Calculated properties

When Pb_W defect in a free-standing 2H-WSe₂ monolayer is calculated with r2SCAN+rVV10 (remark: a lower bound, as the guest's own compounds aren't counted; not checked against measurements), the formation energy when neutral (W-rich, with Pb from fcc Pb) is 5.20 eV and the formation energy when neutral (Se-rich, with Pb from fcc Pb) is 3.58 eV.
When W-site Ni paired with a neighbouring S vacancy in free-standing ML 2H-WS₂ is calculated with hybrid DFT (HSE06) (remark: a hybrid suits the metal reservoir poorly; not checked against measurements), the formation energy when neutral (from fcc Ni, bcc W and α-S) is 5.94 eV.
We ran rev-vdW-DF2 on S-site In in free-standing 1T-HfS₂ single layer (remark: depends on the cell's size; a lower bound, as the guest's own compounds aren't counted; not checked against measurements) and found that its formation energy when neutral (Hf-rich, with In from solid In) is 1.13 eV and its formation energy when neutral (S-rich, with In from solid In) is 3.49 eV.